r2SCAN+rVV10 run on Pca2_1 ZrO2 (011) slab in vacuum (8 cation layers), polar direction [001], 1×2 periodicity, adsorbed F⁻ (positive face) and F substituting for lattice O (negative face), each at 3 per 76 Å² cell (remark: not checked against measurements; includes the effect of the field from its faces' net charge; it may have no barrier to the lower form; only metastable) finished: excess stress per surface in the direction of the 5.27 Å cell edge (positive values tensile) = -0.72 N/m, excess in-plane normal force per unit width per face perpendicular to the 5.27 Å cell edge (positive in tension) = 3.42 N/m, magnitude of the excess shear force per unit length per face along the 5.27 Å cell edge = 0.35 N/m